DFT results

At the DFT-r2SCAN level, orthorhombic AlPtCa (space group #62) shows a density of 7.31 g/cm³, an energy above competing phases of -17 meV/atom, a cohesive energy of 4.82 eV/atom and a states at Fermi level of 0.42 per eV per atom.
At the DFT-r2SCAN level, hexagonal BaGeTeO6 (space group #188) shows a density of 5.46 g/cm³, an energy above competing phases of -58 meV/atom and a cohesive energy of 4.77 eV/atom.
At the DFT-r2SCAN level, Cu5Ag (space group P4/mmm) shows a density of 9.46 g/cm³, an energy above competing phases of 61 meV/atom, a cohesive energy of 3.66 eV/atom and a states at Fermi level of 0.29 per eV per atom.
According to DFT-r2SCAN, orthorhombic BiHg2Ba (space group #62) has a density of 9.33 g/cm³, an energy above competing phases of 113 meV/atom, a cohesive energy of 1.80 eV/atom and a states at Fermi level of 0.41 per eV per atom.
At the DFT-r2SCAN level, orthorhombic Co4GeB (space group #62) shows a density of 8.60 g/cm³, an energy above competing phases of 83 meV/atom, a cohesive energy of 4.88 eV/atom and a states at Fermi level of 0.49 per eV per atom.
At the DFT-r2SCAN level, tetragonal Pt2LaSi2 (space group #129) shows a density of 10.62 g/cm³, an energy above competing phases of -83 meV/atom, a cohesive energy of 6.11 eV/atom and a states at Fermi level of 0.49 per eV per atom.
At the DFT-r2SCAN level, monoclinic Ac6P5 (space group #12) shows a density of 6.83 g/cm³, an energy above competing phases of 15 meV/atom, a cohesive energy of 5.05 eV/atom and a states at Fermi level of 0.47 per eV per atom.
According to r2SCAN+rVV10, tetragonal Ni3La4Sb8 (space group #121) has a density of 7.35 g/cm³, an energy above competing phases of 15 meV/atom, a cohesive energy of 4.51 eV/atom and a states at Fermi level of 0.52 per eV per atom.